DFT results

According to r2SCAN, Ni2EuP4 (space group Fddd) has an average QTAIM charge of Eu of 1.47 e, an average QTAIM charge of Ni of 0.04 e and an average QTAIM charge of P of -0.39 e.

At the r2SCAN+U level, Fr2TlMo3F12 (space group R-3m) shows an average QTAIM charge of Fr of 0.96 e, an average QTAIM charge of Tl of 0.89 e, an average QTAIM charge of Mo of 2.18 e and an average QTAIM charge of F of -0.78 e.

According to r2SCAN+rVV10, Sn3BiTe4 (space group R-3m) has an average QTAIM charge of Bi of 0.59 e, an average QTAIM charge of Sn of 0.63 e and an average QTAIM charge of Te of -0.62 e.

According to r2SCAN, AlGaPt2Ca (space group I-4m2) has an average QTAIM charge of Ca of 1.46 e, an average QTAIM charge of Pt of -1.98 e, an average QTAIM charge of Ga of 0.55 e and an average QTAIM charge of Al of 1.96 e.

According to r2SCAN+rVV10, NiDy6Cl10 (space group P-1) has an average QTAIM charge of Dy of 1.73 e, an average QTAIM charge of Ni of -2.64 e and an average QTAIM charge of Cl of -0.78 e.

According to r2SCAN, La3SbO7 (space group P-1) has an average QTAIM charge of La of 2.16 e, an average QTAIM charge of Sb of 3.03 e and an average QTAIM charge of O of -1.36 e.

At the r2SCAN level, Ga2Cu2Mn4N (space group P4/mmm) shows an average QTAIM charge of Mn of 0.71 e, an average QTAIM charge of Cu of -0.31 e, an average QTAIM charge of Ga of -0.27 e and an average QTAIM charge of N of -1.67 e.

At the r2SCAN+rVV10 level, C7H6N2O2S (space group Pna21) shows an average QTAIM charge of C of 0.09 e, an average QTAIM charge of H of 0.23 e, an average QTAIM charge of O of -0.50 e, an average QTAIM charge of N of -0.48 e and an average QTAIM charge of S of -0.01 e.

At the r2SCAN level, ZnIrLa4 (space group F-43m) shows an average QTAIM charge of La of 0.82 e, an average QTAIM charge of Ir of -2.17 e and an average QTAIM charge of Zn of -1.09 e.

According to r2SCAN, Y2CS (space group P6_3/mmc) has an average QTAIM charge of Y of 1.88 e, an average QTAIM charge of C of -2.29 e and an average QTAIM charge of S of -1.46 e.

According to r2SCAN, Sn2Al3PtMg3 (space group P-62m) has an average QTAIM charge of Mg of 1.58 e, an average QTAIM charge of Pt of -4.48 e, an average QTAIM charge of Al of 1.44 e and an average QTAIM charge of Sn of -2.29 e.

At the r2SCAN+U level, Mn12O7F17 (space group P1) shows an average QTAIM charge of Mn of 1.81 e, an average QTAIM charge of O of -1.16 e and an average QTAIM charge of F of -0.80 e.

At the r2SCAN level, AgMg14Sc (space group P4/mmm) shows an average QTAIM charge of Sc of 0.81 e, an average QTAIM charge of Mg of 0.13 e and an average QTAIM charge of Ag of -2.66 e.

According to r2SCAN, Be2Co (space group Cmcm) has an average QTAIM charge of Co of -3.01 e and an average QTAIM charge of Be of 1.50 e.

According to r2SCAN+rVV10, C12H19NNiSi (space group P-1) has an average QTAIM charge of N of -1.51 e, an average QTAIM charge of H of 0.03 e, an average QTAIM charge of Ni of 0.21 e, an average QTAIM charge of Si of 2.46 e and an average QTAIM charge of C of -0.14 e.

At the r2SCAN+U level, VCrMg14O16 (space group P4/mmm) shows an average QTAIM charge of Mg of 1.74 e, an average QTAIM charge of Cr of 1.43 e, an average QTAIM charge of V of 1.45 e and an average QTAIM charge of O of -1.71 e.

At the r2SCAN level, Pt4Hf3Sc (space group Pm) shows an average QTAIM charge of Sc of 1.67 e, an average QTAIM charge of Hf of 1.83 e and an average QTAIM charge of Pt of -1.79 e.

According to r2SCAN+rVV10, C14H16N2OS (space group P21) has an average QTAIM charge of C of 0.12 e, an average QTAIM charge of H of 0.04 e, an average QTAIM charge of O of -0.72 e, an average QTAIM charge of N of -0.94 e and an average QTAIM charge of S of 0.31 e.

At the r2SCAN level, Ba2TiVS6 (space group P-3m1) shows an average QTAIM charge of Ba of 1.56 e, an average QTAIM charge of Ti of 1.84 e, an average QTAIM charge of V of 1.63 e and an average QTAIM charge of S of -1.10 e.

According to r2SCAN, MnVB2 (space group Pnma) has an average QTAIM charge of V of 1.26 e, an average QTAIM charge of Mn of 0.33 e and an average QTAIM charge of B of -0.80 e.

According to r2SCAN, Pt3MgCa2Si4 (space group P-4m2) has an average QTAIM charge of Ca of 1.42 e, an average QTAIM charge of Mg of 1.57 e, an average QTAIM charge of Pt of -1.97 e and an average QTAIM charge of Si of 0.38 e.

At the r2SCAN level, ZrTiCo (space group P4/nmm) shows an average QTAIM charge of Zr of 1.16 e, an average QTAIM charge of Ti of 1.10 e and an average QTAIM charge of Co of -2.26 e.

At the r2SCAN+rVV10 level, GaSb4Te7 (space group P-3m1) shows an average QTAIM charge of Ga of 0.53 e, an average QTAIM charge of Sb of 0.58 e and an average QTAIM charge of Te of -0.41 e.

According to r2SCAN, ZnCa2Si2 (space group C2/m) has an average QTAIM charge of Ca of 1.37 e, an average QTAIM charge of Zn of -0.40 e and an average QTAIM charge of Si of -1.17 e.

According to r2SCAN+rVV10, C20H10Br2N2 (space group C2/c) has an average QTAIM charge of C of 0.10 e, an average QTAIM charge of H of 0.07 e, an average QTAIM charge of N of -1.26 e and an average QTAIM charge of Br of -0.05 e.

At the r2SCAN+rVV10 level, Ag2BrClF (space group C2/m) shows an average QTAIM charge of Ag of 0.79 e, an average QTAIM charge of Br of -0.39 e, an average QTAIM charge of Cl of -0.48 e and an average QTAIM charge of F of -0.72 e.

At the r2SCAN+rVV10 level, Au3Ba6IBr2 (space group C2/m) shows an average QTAIM charge of Ba of 1.26 e, an average QTAIM charge of Au of -1.62 e, an average QTAIM charge of I of -0.88 e and an average QTAIM charge of Br of -0.90 e.

According to r2SCAN+U+rVV10, ordered K0.5Li0.5FeBr4 (space group P-3) has an average QTAIM charge of K of 0.90 e, an average QTAIM charge of Li of 0.91 e, an average QTAIM charge of Fe of 1.42 e and an average QTAIM charge of Br of -0.58 e.

According to r2SCAN, Au2Ir2La5 (space group Cmce) has an average QTAIM charge of La of 1.36 e, an average QTAIM charge of Ir of -1.88 e and an average QTAIM charge of Au of -1.52 e.

At the r2SCAN+U level, CoTi4(PO4)6 (space group R-3) shows an average QTAIM charge of Co of 1.51 e, an average QTAIM charge of Ti of 2.51 e, an average QTAIM charge of P of 3.91 e and an average QTAIM charge of O of -1.46 e.

At the r2SCAN level, Al4ZnAg (space group C2/m) shows an average QTAIM charge of Ag of -0.76 e, an average QTAIM charge of Zn of -0.22 e and an average QTAIM charge of Al of 0.25 e.

According to r2SCAN+rVV10, CsBeP (space group P4/nmm) has an average QTAIM charge of Cs of 0.59 e, an average QTAIM charge of Be of 1.60 e and an average QTAIM charge of P of -2.19 e.